DFT results

formula, symmetry, functional, calculated band gap [eV]
(PHI₃)(PO₂I₂), P1, HSE06, 2.6